DFT results

| crystal | case | method | remark | RA_doped − RA_clean [fΩ m²] | RA product [fΩ m²] | average electron reflection coefficient [%] | Landauer G/A [×10¹⁵ S/m²] |
|---|---|---|---|---|---|---|---|
| W at the Σ11 [1-10] symmetric tilt grain boundary with (113) boundary plane in fcc Rh | substituting for Rh, 8.35 solute atoms per nm² | PBEsol + Landauer transport | the same calculation in r2SCAN missed its lab check on pure metals' clean boundaries; the solute hardly binds there; the solute's site lies off the boundary plane; may not be converged | 0.531 | 0.733 | 63.2 | 0.8624 |